{"formula": "tetragonal Nb₅Ge₃", "case": "(001) surface plane, slab: large", "xc": "learned potential, on a structure that it relaxed and DFT didn't", "ΔE_H* (MLFF energy and relaxation, not DFT-relaxed) [eV]": -0.99}
{"formula": "Tl1 Y3", "sg": "P6₃/mmc", "xc": "r²SCAN", "shear elastic modulus [GPa]": 27, "tensile modulus [GPa]": 69}